PAt3 in R-3, on the lattice of AsAt3 by rev-vdW-DF2 -> elastic stiffness c33 11.52 GPa, elastic stiffness c44 7.40 GPa, Hill-averaged Poisson ratio 0.073
SrEu4Ag5 intermetallic in P4/mmm, same cell size and shape as SrCa4Ag5 by PBEsol -> elastic stiffness c33 65.90 GPa, elastic stiffness c44 27.19 GPa, maximum local spin moment 6.848 μB, Hill-averaged Poisson ratio 0.324, polycrystalline longitudinal sound velocity 3.070 km s⁻¹, transverse elastic wave velocity in the polycrystal 1.566 km s⁻¹
Al1 Cd1 Sb1 Te1 in R3m by r2SCAN -> elastic stiffness c33 92.75 GPa, elastic stiffness c44 19.51 GPa, Hill-averaged Poisson ratio 0.296, polycrystalline longitudinal sound velocity 3.923 km s⁻¹, transverse elastic wave velocity in the polycrystal 2.111 km s⁻¹, elastic Debye temperature θD 220.9 K
Ge1 Se1 Ta2 Te1 in P3m1 by rev-vdW-DF2 -> elastic stiffness c33 63.75 GPa, elastic stiffness c44 16.27 GPa, Hill-averaged Poisson ratio 0.268
NbNi7 intermetallic in P-6m2 by r2SCAN -> elastic stiffness c33 396.7 GPa, elastic stiffness c44 65.88 GPa, Hill-averaged Poisson ratio 0.338, polycrystalline longitudinal sound velocity 6.004 km s⁻¹, transverse elastic wave velocity in the polycrystal 2.968 km s⁻¹, elastic Debye temperature θD 442.7 K
yttrium oxide bromide in R-3m by HSE06+D3 -> elastic stiffness c33 27.51 GPa, elastic stiffness c44 3.85 GPa, Hill-averaged Poisson ratio 0.293
Zr3TiBi4 intermetallic in P3m1 by PBEsol -> elastic stiffness c33 122.9 GPa, elastic stiffness c44 85.10 GPa, Hill-averaged Poisson ratio 0.315, polycrystalline longitudinal sound velocity 3.821 km s⁻¹, transverse elastic wave velocity in the polycrystal 1.985 km s⁻¹, elastic Debye temperature θD 225.7 K
Mo3GaC2 (molybdenum gallium carbide) in P6_3/mmc by PBEsol -> elastic stiffness c33 359.2 GPa, elastic stiffness c44 128.2 GPa, Hill-averaged Poisson ratio 0.292, polycrystalline longitudinal sound velocity 6.715 km s⁻¹, transverse elastic wave velocity in the polycrystal 3.639 km s⁻¹, elastic Debye temperature θD 525.9 K
Ti4InO3 in P63/mmc by r2SCAN -> elastic stiffness c33 273.7 GPa, elastic stiffness c44 116.1 GPa, Hill-averaged Poisson ratio 0.292, polycrystalline longitudinal sound velocity 6.925 km s⁻¹, transverse elastic wave velocity in the polycrystal 3.754 km s⁻¹, elastic Debye temperature θD 544.6 K
MoCu5 intermetallic in P-62m, same cell size and shape as MoPd5 by PBEsol -> elastic stiffness c33 138.4 GPa, elastic stiffness c44 30.94 GPa, Hill-averaged Poisson ratio 0.268, polycrystalline longitudinal sound velocity 3.622 km s⁻¹, transverse elastic wave velocity in the polycrystal 2.040 km s⁻¹, elastic Debye temperature θD 276.9 K
CsHgTlCl6 in P312 by r2SCAN -> elastic stiffness c33 15.61 GPa, elastic stiffness c44 5.83 GPa, Hill-averaged Poisson ratio 0.381, polycrystalline longitudinal sound velocity 2.305 km s⁻¹, transverse elastic wave velocity in the polycrystal 1.010 km s⁻¹, elastic Debye temperature θD 103.5 K
Ta6Pd7 intermetallic in R-3m, same cell size and shape as Ta6Ni7 by PBEsol -> elastic stiffness c33 748.6 GPa, elastic stiffness c44 106.2 GPa, Hill-averaged Poisson ratio 0.348, polycrystalline longitudinal sound velocity 6.331 km s⁻¹, transverse elastic wave velocity in the polycrystal 3.056 km s⁻¹, elastic Debye temperature θD 430.2 K
Sc4PtAu2Ga intermetallic in R-3m, same cell size and shape as Sc4PtCu2Ga by PBEsol -> elastic stiffness c33 259.1 GPa, elastic stiffness c44 42.14 GPa, Hill-averaged Poisson ratio 0.361, polycrystalline longitudinal sound velocity 4.627 km s⁻¹, transverse elastic wave velocity in the polycrystal 2.155 km s⁻¹, elastic Debye temperature θD 280.2 K
Cd5 S2 Te4 Zn1 in P3m1 by r2SCAN -> elastic stiffness c33 82.62 GPa, elastic stiffness c44 13.35 GPa, Hill-averaged Poisson ratio 0.345, polycrystalline longitudinal sound velocity 3.547 km s⁻¹, transverse elastic wave velocity in the polycrystal 1.726 km s⁻¹, elastic Debye temperature θD 184.9 K
Ag2TiCl6 in R-3, on the lattice of Ag2ZrCl6 by r2SCAN+D3(BJ) -> elastic stiffness c33 31.89 GPa, elastic stiffness c44 5.84 GPa, Hill-averaged Poisson ratio 0.319
Na2InAlS4 (sodium indium aluminum sulfide) in I-4, same cell size and shape as Na2InAlSe4 by PBEsol -> elastic stiffness c33 19.19 GPa, elastic stiffness c44 18.89 GPa, Hill-averaged Poisson ratio 0.201, polycrystalline longitudinal sound velocity 3.842 km s⁻¹, transverse elastic wave velocity in the polycrystal 2.350 km s⁻¹, elastic Debye temperature θD 255.1 K
Sc2AuAl intermetallic in P4/mmm by r2SCAN -> elastic stiffness c33 95.02 GPa, elastic stiffness c44 66.17 GPa
K1 La1 Se1 Te1 in R3m by PBEsol -> elastic stiffness c33 42.47 GPa, elastic stiffness c44 18.62 GPa, Hill-averaged Poisson ratio 0.255, polycrystalline longitudinal sound velocity 3.411 km s⁻¹, transverse elastic wave velocity in the polycrystal 1.955 km s⁻¹, elastic Debye temperature θD 198.9 K
Ta2Cu2C (tantalum copper carbide) in R-3m by r2SCAN -> elastic stiffness c33 254.9 GPa, elastic stiffness c44 87.97 GPa, Hill-averaged Poisson ratio 0.314, polycrystalline longitudinal sound velocity 4.892 km s⁻¹, transverse elastic wave velocity in the polycrystal 2.546 km s⁻¹, elastic Debye temperature θD 355.9 K
Ca2YSe3 in P-3m1 by PBEsol -> elastic stiffness c33 100.6 GPa, elastic stiffness c44 52.89 GPa, Hill-averaged Poisson ratio 0.236, polycrystalline longitudinal sound velocity 4.987 km s⁻¹, transverse elastic wave velocity in the polycrystal 2.931 km s⁻¹, elastic Debye temperature θD 334.1 K
Ba1 Br1 Lu1 Te2 in P4/mmm by HSE06 -> elastic stiffness c33 92.01 GPa, elastic stiffness c44 12.10 GPa, Hill-averaged Poisson ratio 0.283, polycrystalline longitudinal sound velocity 3.376 km s⁻¹, transverse elastic wave velocity in the polycrystal 1.859 km s⁻¹, elastic Debye temperature θD 185.0 K
Ta4Mo2C3 (tantalum molybdenum carbide) in P3m1, same cell size and shape as Ta4Cr2C3 by HSE06 -> elastic stiffness c33 700.6 GPa, elastic stiffness c44 183.0 GPa, Hill-averaged Poisson ratio 0.283, polycrystalline longitudinal sound velocity 6.697 km s⁻¹, transverse elastic wave velocity in the polycrystal 3.687 km s⁻¹, elastic Debye temperature θD 529.5 K
TaIr3O8 (tantalum iridium oxide) in R-3 by r2SCAN -> elastic stiffness c33 422.4 GPa, elastic stiffness c44 149.0 GPa, Hill-averaged Poisson ratio 0.312, polycrystalline longitudinal sound velocity 6.358 km s⁻¹, transverse elastic wave velocity in the polycrystal 3.326 km s⁻¹, elastic Debye temperature θD 514.6 K
Br2 Cl4 Pb3 in P-3m1 by PBEsol -> elastic stiffness c33 43.99 GPa, elastic stiffness c44 18.18 GPa, Hill-averaged Poisson ratio 0.372, polycrystalline longitudinal sound velocity 3.048 km s⁻¹, transverse elastic wave velocity in the polycrystal 1.378 km s⁻¹, elastic Debye temperature θD 150.4 K
carbon diselenide in P4_2/mnm, at a pressure of 0.5 GPa by rVV10 -> elastic stiffness c33 15.32 GPa, elastic stiffness c44 4.25 GPa, Hill-averaged Poisson ratio 0.399
alpha-yttrium sulfofluoride by HSE06 -> elastic stiffness c33 179.3 GPa, elastic stiffness c44 55.43 GPa, Hill-averaged Poisson ratio 0.276, polycrystalline longitudinal sound velocity 6.311 km s⁻¹, transverse elastic wave velocity in the polycrystal 3.510 km s⁻¹, elastic Debye temperature θD 460.4 K
AuCu4 intermetallic in I4/mmm by r2SCAN -> elastic stiffness c33 159.7 GPa, elastic stiffness c44 79.78 GPa, Hill-averaged Poisson ratio 0.390, polycrystalline longitudinal sound velocity 4.209 km s⁻¹, transverse elastic wave velocity in the polycrystal 1.786 km s⁻¹, elastic Debye temperature θD 257.3 K
RbLiZnTe2 (rubidium lithium zinc telluride) in I-4m2 by r2SCAN -> elastic stiffness c33 36.31 GPa, elastic stiffness c44 10.56 GPa, Hill-averaged Poisson ratio 0.254, polycrystalline longitudinal sound velocity 2.982 km s⁻¹, transverse elastic wave velocity in the polycrystal 1.712 km s⁻¹, elastic Debye temperature θD 182.5 K
BaCaPb intermetallic in P4/nmm by HSE06 -> elastic stiffness c33 44.20 GPa, elastic stiffness c44 14.10 GPa, Hill-averaged Poisson ratio 0.239, polycrystalline longitudinal sound velocity 2.998 km s⁻¹, transverse elastic wave velocity in the polycrystal 1.756 km s⁻¹, elastic Debye temperature θD 169.4 K
Rb2NbVS4 (rubidium niobium vanadium sulfide) in P-6m2 by PBEsol -> elastic stiffness c33 179.1 GPa, elastic stiffness c44 45.43 GPa, Hill-averaged Poisson ratio 0.231, polycrystalline longitudinal sound velocity 5.484 km s⁻¹, transverse elastic wave velocity in the polycrystal 3.244 km s⁻¹, elastic Debye temperature θD 395.9 K
Al1 Sb1 Se2 Te1 in P3m1 by r2SCAN+D3(BJ) -> elastic stiffness c33 53.02 GPa, elastic stiffness c44 12.13 GPa, Hill-averaged Poisson ratio 0.286
YLa3O6 (yttrium lanthanum oxide) in R-3 by r2SCAN -> elastic stiffness c33 112.0 GPa, elastic stiffness c44 45.55 GPa, Hill-averaged Poisson ratio 0.277, polycrystalline longitudinal sound velocity 5.398 km s⁻¹, transverse elastic wave velocity in the polycrystal 2.996 km s⁻¹, elastic Debye temperature θD 381.7 K